Simulation summary

## SnIn<sub>2</sub>GeP<sub>4</sub> in Fmm2, No. 42
DFT-LDA results
density of states within about 0.2 eV of the Fermi energy: 0.126 states/eV per atom